AlIn5P4As2 (No. 156) was studied in PBEsol, where its formation energy from the elements equals -0.09 eV atom⁻¹.

AlIn7N4P4 (No. 156) was studied in LDA (remark: doubtful: it includes the strain energy of another functional's geometry), where its formation energy from the elements equals -0.09 eV atom⁻¹.